Computed values

clean (111) facet of bixbyite-structured In2O3, surface In atom (bonded to 5 O, and to N of the adsorbate; 0.9 Å below the adsorbate-free surface's top heavy atom; one of 2 alike) beside intact adsorbed Hf(NEtMe)4, areal coverage of 0.56 per square nanometer by r2SCAN ΔSCF on r2SCAN+rVV10 geometries (remark: its lab check passed, but had no case like this) → In 3d5/2 core-level shift with respect to the substrate line 0.09 eV, initial-state In 3d5/2 chemical shift referenced to the substrate signal 0.11 eV, ΔBE_final(In 3d5/2) vs. substrate peak -0.02 eV